Simulation summary

Task: estimate the r2SCAN+rVV10 result for an antiparallel bilayer of MgCl2 on H-MoTe2 with its upper layer shifted 1/6 of the cell's long diagonal from AbA AcB stacking (sites lettered from the bottom, anions in capitals, strained to a common lattice, AbA BaC is at 1/3) (remark: not checked against measurements).
Answer: energy relative to AbA BaC stacking 31.64 meV per unit cell, interlayer spacing between the facing atomic planes 3.771 Å and electrostatic potential step (vacuum above minus below) 110.2 mV

Task: estimate the optB86b-vdW result for an antiparallel bilayer of PtS2 on H-MoTe2 midway between AbA BaC and AbA CbA stacking (stacking written from the bottom layer up, anion sites capitalized, lattice mismatch fully accommodated by strain) (remark: not checked against measurements; sensitive to the choice of valence shells).
Answer: energy relative to AbA BaC stacking 25.04 meV per unit cell and interlayer spacing between the facing atomic planes 3.273 Å

Task: estimate the rev-vdW-DF2 in Quantum ESPRESSO on VASP's geometries result for an antiparallel bilayer of ZrS2 on H-MoTe2 midway between AbA BaC and AbA CbA stacking (stacking written from the bottom layer up, anion sites capitalized, lattice mismatch fully accommodated by strain) (remark: not checked against measurements; rough, as the gap is nearly or fully closed; sensitive to the choice of valence shells).
Answer: energy relative to AbA BaC stacking 5.72 meV per unit cell

Task: estimate the r2SCAN+rVV10 result for an antiparallel bilayer of SnS2 on H-MoTe2 with its upper layer shifted 1/6 of the cell's long diagonal from AbA AcB stacking (sites lettered from the bottom, anions in capitals, strained to a common lattice, AbA BaC is at 1/3) (remark: not checked against measurements).
Answer: energy relative to AbA BaC stacking 55.03 meV per unit cell, interlayer spacing between the facing atomic planes 3.696 Å and electrostatic potential step (vacuum above minus below) -36.0 mV

Task: estimate the HSE06-D3(BJ) on r2SCAN+rVV10 geometries result for a bilayer of PtSSe (S-Pt-Se from the bottom) on H-MoTe2 in AbA AcB stacking (stacking written from the bottom layer up, anion sites capitalized, lattice mismatch fully accommodated by strain) (remark: not checked against measurements; sensitive to the layer spacing, which this method didn't relax).
Answer: energy relative to AbA BaC stacking 167.87 meV per unit cell

Task: estimate the rev-vdW-DF2 result for an antiparallel bilayer of HfS2 on H-MoTe2 in AbA AcB stacking (sites lettered from the bottom, anions in capitals, strained to a common lattice) (remark: not checked against measurements; rough, as the gap is nearly or fully closed; sensitive to the choice of valence shells).
Answer: energy relative to AbA BaC stacking 67.13 meV per unit cell and interlayer spacing between the facing atomic planes 3.766 Å

Task: estimate the rev-vdW-DF2 result for an antiparallel bilayer of CdI2-type ZnCl2 on H-MoTe2 midway between AbA BaC and AbA CbA stacking (sites lettered from the bottom, anions in capitals, strained to a common lattice) (remark: not checked against measurements; sensitive to the choice of valence shells).
Answer: energy relative to AbA BaC stacking 13.56 meV per unit cell and interlayer spacing between the facing atomic planes 3.472 Å